DFT results

r²SCAN run on Rb₄Ca₃H₁₀ (rubidium calcium hydride) (No. 139) finished: vibrational free energy (50 K) = 85 meV/atom, vibrational free energy (100 K) = 82 meV/atom, vibrational free energy (200 K) = 68 meV/atom, vibrational free energy (298 K) = 48 meV/atom, vibrational free energy (600 K) = -45 meV/atom, vibrational free energy (1000 K) = -221 meV/atom
r²SCAN run on Ag₂HgGeSeS₃ (No. 8) finished: vibrational free energy (50 K) = 27 meV/atom, vibrational free energy (100 K) = 20 meV/atom, vibrational free energy (200 K) = -7 meV/atom, vibrational free energy (298 K) = -44 meV/atom, vibrational free energy (600 K) = -202 meV/atom, vibrational free energy (1000 K) = -470 meV/atom